Simulation summary

α-cristobalite SiO2(101) slab bearing 4.9 single silanols (≡Si-OH) per square nanometer of surface, band of the Si-O stretch of OH bonded to Si (mixed with the bend of OH bonded to Si; motion of the slab's own bonds; 5 modes per cell) at the reacting site before the step O-H* + HfCp(NMe2)3 → O-Hf(NMe2)3* + CpH, in-plane cell area of 1.6 nm² | PBEsol | mean length of the stretching bonds: 1.641 Å
hydroxylated monoclinic HfO2(001), with 7.6 bridging OH per nm², band of the O-H stretch of OH bonded to two Hf (3 modes per cell) at the reacting site before the step O-H* + MoO2Cl2 → O-MoO2Cl* + HCl, 1.1 nm² cell | PBEsol | mean length of the stretching bonds: 0.971 Å